Calculated properties

1. W(110) (clean surface), reaction HfCp(NMe2)3 → C11H22HfN3* + H* (by C-H scission; HfCp(NMe2)3 = (cyclopentadienyl)tris(dimethylamido)hafnium) at a full inhibitor layer of methanethiol (bound by MeSH → CH3S* + ½ H2; 8.1 per nm²), cell footprint 1.48 nm², gas pressure set to 10 Pa: transition-state theory on r²SCAN+rVV10 (remark: not checked against measurements; a product has no bond to the surface, and might desorb; with estimated vibrations) log10(net TOF / s⁻¹) at 150 °C, without competing reactions -37.5, log10(net TOF / s⁻¹) at 250 °C, without competing reactions -31.7, log10(net TOF / s⁻¹) at 350 °C, without competing reactions -27.8
2. Al2O3/Si(001), O atom (bonded to 2 Al at 1.70 Å with an angle of 136°; 3.6 Å into the amorphous Al2O3 from the interface) in a stack: r²SCAN ΔSCF on HSE06 geometries (remark: atoms' shifts narrowly missed their lab check; one small model of the interface) O 1s chemical shift from the average binding energy in the bulk-like region of the amorphous Al2O3 -1.57 eV
3. zinc blende Al0.67Sc0.33N with Ti on 4.17% of the cation sites and C on 4.17% of the anion sites, stress-free, one quasi-random Al30Sc16Ti2C2N46 cell: r²SCAN+rVV10 (remark: not checked against measurements) energy difference from the wurtzite phase, E − E_wurtzite 118.5 meV per formula unit
4. electron-impact dissociative attachment of SnCl4(PH3) gas forming SnCl3(PH3) and Cl⁻: r²SCAN-D4//ωB97X-D3(BJ) (remark: not checked against measurements) minimum energy thermochemically required for the reaction at 0 K -0.21 eV
5. gaseous Mo(NtBu)2(NH2), name: amidobis(tert-butylimido)molybdenum: binary-encounter-Bethe (BEB) theory on Hartree-Fock orbitals with an ωB97M-V threshold (remark: not checked against measurements; Hartree-Fock's electronic state may differ from DFT's) electron-impact ionization rate constant (Maxwellian EEDF, Te = 2 eV) 8.6e-16 m³/s, electron-impact ionization rate constant (Maxwellian EEDF, Te = 3 eV) 6.1e-15 m³/s, electron-impact ionization rate constant (Maxwellian EEDF, Te = 5 eV) 3.9e-14 m³/s, electron-impact ionization rate constant (Maxwellian EEDF, Te = 10 eV) 2.1e-13 m³/s
6. (hexafluoroacetylacetonato)(vinyltrimethylsilane)copper adsorbed on bare Cu(111), undissociated, 0.67 molecules/nm²: r²SCAN+rVV10 (remark: partly dissociated, with a bond stretched by over 18%) E_def(surface) 0.06 eV, adsorbate contribution to the deformation energy 1.36 eV, interaction energy of adsorbate and substrate frozen in their adsorbed geometries -3.07 eV, ΔEc,nl on adsorption (nonlocal dispersion term) -1.09 eV
7. the aqueous cleavage of the Si-O bond of Si(CH3)3-OH (a cluster model of a low-k organosilicate) by HF with H3O⁺, 3 further explicit waters, etchant at 1 mol/L, its parts already together, direct path with no adduct: r²SCAN-D4/SMD//B3LYP-D4 (remark: this method missed its lab check) ΔG of the reactant complex vs. separated reactants (25 °C) 20.3 kJ mol⁻¹, transition-state free energy at 25 °C for silicon–fluorine bond formation, silicon–oxygen bond cleavage and 3 hydrogen transfers, referenced to infinitely separated reactants 59.2 kJ mol⁻¹, free energy of the product complex with respect to the isolated reactants at 25 °C -7.1 kJ mol⁻¹
8. amorphous SiO2, reaction Si-O + HF → Si-F + H-O of one molecule with one Si-O bond, lowest found in a search over such bonds: r²SCAN on r²SCAN+rVV10 geometries (remark: the same calculation in r2SCAN+rVV10 missed its lab check on reaction energies; a learned potential made the glass) overall reaction energy from the free gas molecule and guest-free glass to the product (negative if downhill) -1.06 eV
9. Ti(NMe2)4 adsorbed on amorphous Si3N4 with 4.3 NH2 and 4.3 NH per nm², coverage 0.86 per nm², intact: RPBE-D3//r²SCAN+rVV10 (remark: not checked against measurements; partly dissociated, with a bond stretched by over 18%; one small patch, and a learned potential made the glass; the surface is metastable, as it has a lower form; a bond of the surface opens) adsorption energy (negative if bound) -1.37 eV
10. atomic sulfur occupying a subsurface interstice of aluminum/nickel-terminated NiAl(110), 1.4 S atoms/nm², lowest-energy site 2.15–4.3 Å below the surface: rev-vdW-DF2 (remark: this method missed its lab check on pure metals; a whole plane shifted sideways, so it may depend on the slab's size; metastable, as a structure with a displaced host atom lies lower) E_abs (S reference: H2S(g) − H2(g), exothermic if < 0) 2.89 eV, energy relative to adsorbed S 4.60 eV
11. Cu2CaP2 (I4/mmm), structure optimized with r2SCAN: r2SCAN specific Sharvin conductance, (001) plane 0.268 ×10¹⁵ S/m², specific Sharvin conductance, (100) plane 0.234 ×10¹⁵ S/m², specific Sharvin conductance, (110) plane 0.238 ×10¹⁵ S/m², specific Sharvin conductance, (101) plane 0.241 ×10¹⁵ S/m², specific Sharvin conductance, (111) plane 0.244 ×10¹⁵ S/m²
12. gallium phosphide (GaP), Ga-site Si (SiGa), q = +1: HSE06 Si–P interatomic distance (4 closest P neighbours) 2.29 Å, Si–P stretching force constant for the 4 nearest P neighbors 7.5 eV/Å²
13. fluorinated monoclinic HfO2(-111) with 18.3 × 10¹⁴ F atoms/cm², recoil ejection of F from the surface, individual trajectory of fluorine recoiling perpendicularly outward from 0.78 Å below the slab's highest atom, initial kinetic energy 8.674 eV, 2 F–Hf bonds to the surface, 0 K, 1.31 nm² cell: r²SCAN molecular dynamics peak magnitude of the restoring force acting on the F recoil 3.93 eV/Å, F height change z − z0 at the peak restoring force 0.80 Å, polar emission angle as the F comes clear of the surface 14 deg, lateral kinetic energy of the F atom as it clears the surface 0.10 eV, instantaneous kinetic energy of the substrate atoms as the F breaks clear 0.54 eV, max atomic displacement (slab atoms, at the time of F escape) 0.59 Å
14. rutile GeO2 (P42/mnm), Ru on Ge's site, in its lowest form at each charge: r2SCAN (remark: not checked against measurements) donor level (+1/0) above Ev 0.31 eV, pressure coefficient of the (+1/0) charge transition level with respect to the valence band edge -2 meV/GPa, pressure coefficient of EC − ε(+1/0) 53 meV/GPa
15. bare TiN(100), full inhibitor layer of dichlorodimethylsilane (bound by SiMe2Cl2 → SiC2H6Cl* + Cl*), 1.78 nm² cell, 1.7 molecules per nm²: r²SCAN+rVV10 (remark: its electronic state is in doubt) widest pinhole diameter upon removal of the most weakly adsorbed molecule 6.1 Å, fraction of surface area covered by the molecules' vdW spheres 0.71, largest opening diameter 3.4 Å, mean height of the topmost atoms of the molecules above the surface 4.1 Å
16. Yb-substituted wurtzite GaN (8.33% cation-site substitution), stress-free, one Ga44Yb4N48 SQS, homogeneous ferroelectric reversal along the path through the layered-hexagonal nonpolar reference: r2SCAN (remark: not checked against measurements) energy barrier for polarization reversal 422.3 meV per formula unit, energy offset of the reversed-polarization state from the starting state, without dopant migration 0.2 meV per formula unit, spontaneous polarization Ps (half the switched charge along c) 127.7 μC cm⁻²
17. zincblende Al0.83Sc0.17N with 2.08% In cation substitution, stress-free, Al39Sc8InN48 SQS supercell, one configuration: r²SCAN+rVV10 (remark: not checked against measurements) unit-cell edge length a 4.460 Å
18. wurtzite ZnO (P63mc), interstitial N, net spin 0 μB at charge +3 and 1 μB at charge +2: DD-r²SCAN (remark: the same atoms are lower as another defect; one charge is never the lowest (negative U); such barriers missed their lab check, and real ones can be far lower) non-radiative electron-capture barrier by Marcus theory, starting from charge state +3 0.10 eV, classical hole trapping barrier from configuration-coordinate potential energy curves, defect charge +2 before capture 0.05 eV, ΔEb for h⁺ capture (Marcus), initial charge state +2 0.05 eV
19. the gas-phase reaction InH2Ph → InH + C6H6: r²SCAN-D4//PBE0-D3(BJ) (remark: not checked against measurements) heat of reaction at 298 K (ΔH, negative if exothermic) -7.1 kJ mol⁻¹
20. H-elimination step cyclo[C(CCH3)CCHCHCH]* → cyclo[C(CCH2)CCHCHCH]* + H* on a NiSi(111) slab with Ni/Si termination: harmonic transition-state theory on RPBE//rev-vdW-DF2 base-10 logarithm of the forward reaction rate constant in s⁻¹ at 200 °C 0.3, base-10 logarithm of the forward reaction rate constant in s⁻¹ at 300 °C 2.3, base-10 logarithm of the forward reaction rate constant in s⁻¹ at 400 °C 3.7, log10 of the site-normalized backward rate constant in s⁻¹ at unit coverages, 300 °C 3.7
21. molybdenum mononitride (MoN) (Pnma), V_N–H complex: PBEsol on rescaled r²SCAN geometries (remark: not checked against measurements) log₁₀(N_vac/N_host) for a trapped H fraction of 0.5 at T = 100 °C -35.5, log₁₀(N_vac/N_host) for a trapped H fraction of 0.5 at T = 400 °C -19.9, log₁₀(N_vac/N_host) for a trapped H fraction of 0.5 at T = 800 °C -12.7
22. N on O's site in amorphous InGaZnO4, at an O site originally bonded to Zn at 1.97 Å, Ga at 2.01 Å, In at 2.11 Å, In at 2.54 Å: HSE06 (relaxed in HSE06) (remark: a learned potential made the glass; not checked against measurements, and a related check on crystals missed; one site in one model) effective electron correlation energy (U) 0.21 eV
23. asymmetric 48.9° grain boundary (1 -4 0)/(-10 -2 7) (Σ51) in fluorite AuAl2: LAK + Landauer transport (remark: the same calculation in r2SCAN missed its lab check on pure metals' clean boundaries) specific resistance 1.24 fΩ m², mean reflection coefficient for electrons arriving from the (1 -4 0) grain 47.8 %, mean reflection coefficient for electrons arriving from the (-10 -2 7) grain 47.1 %, Landauer conductance per unit cross-sectional area 0.3825 ×10¹⁵ S/m²
24. gas-phase reaction ScCl2(OiPr) → ScCl2 + OiPr: PBE0-D3(BJ) (remark: not checked against measurements) bond dissociation enthalpy at 298 K 477.7 kJ mol⁻¹, reaction entropy change at 298 K, 1 bar 159 J/(mol K)